DFT results

## ScAl2 (space group Fd-3m), randomly distributed substitutional Al on Sc sites, defect-to-lattice-site ratio 5.9:100, corresponding to 18% of the scandium positions
PBEsol results
d_min(Sc–Sc): 3.21 Å
smallest separation between any scandium atom and its nearest aluminum neighbour: 3.00 Å
d_min(Al–Al): 2.61 Å